r²SCAN on HSE06 geometries predicts that the Mn_Hf defect in ordered Hf0.5Zr0.5O2 (Pc) (polar orthorhombic phase, Hf and Zr in alternate (001) planes, charge -1, spin 2, about C1 symmetry, nucleus: O with 1 Mn at 1.93 Å, 1 Hf at 2.14 Å and 1 Zr at 2.19 Å, 1.93 Å from the atom with the most spin) (remark: in a test radical the isotropic part was over 25% off the all-electron value) has an isotropic ¹⁷O hyperfine coupling a of -0.80 MHz and an axial ¹⁷O hyperfine coupling b (A∥ = a + 2b) of 2.31 MHz.
r²SCAN on HSE06 geometries gives Al on Hf's site next to Zr on Hf's site in monoclinic HfO2 (P21/c) (charge 0, spin 1/2, about C1 symmetry, nucleus: O with 1 Al at 2.12 Å and 2 Hf at 2.29 Å, with the most spin) (remark: a lower, rearranged state exists; in a test radical the isotropic part was over 25% off the all-electron value) an isotropic ¹⁷O hyperfine coupling a of -95.1 MHz and an axial ¹⁷O hyperfine coupling b (A∥ = a + 2b) of -116 MHz.
r²SCAN on HSE06 geometries gives Ag on Si's site in α-quartz SiO2 (P3221) (charge +1, spin 1, about C1 symmetry, nucleus: O with 1 Si at 1.70 Å and 1 Ag at 2.23 Å, with the most spin) (remark: a lower, rearranged state exists; may be spin-contaminated; in a test radical the isotropic part was over 25% off the all-electron value) an isotropic ¹⁷O hyperfine coupling a of -53.6 MHz and an axial ¹⁷O hyperfine coupling b (A∥ = a + 2b) of -61.6 MHz.
PBEsol on HSE06 geometries predicts that S on O's site in α-Al2O3 (R-3c) (charge +1, spin 1/2, about C2 symmetry, nucleus: O with 4 Al at 1.87 to 2.07 Å, 2.69 Å from the atom with the most spin, mean of 2 alike) (remark: this charge is never the stable one) has an isotropic ¹⁷O hyperfine coupling a of -18.5 MHz, an axial ¹⁷O hyperfine coupling b (A∥ = a + 2b) of -14.5 MHz, a quadrupole coupling eQVzz/h of ¹⁷O of 2.01 MHz and a net spin on the atom (in its Voronoi cell) of 0.092 electrons.